First-principles data

With RPBE on rescaled r2SCAN geometries, we obtain for the V_Cu–I complex in intermetallic CuAl₂ (I4/mcm) (I coordination: 3 Cu + 10 Al, one Al atom shifted from Al site to Cu site) (remark: not checked against measurements; the small cell strains the interstitial, raising its energy) a binding energy of interstitial I to the vacancy (positive if they attract, without zero-point energy) of 1.86 eV and a binding energy of interstitial I to the vacancy (positive if they attract, with zero-point energy from r2SCAN) of 1.85 eV.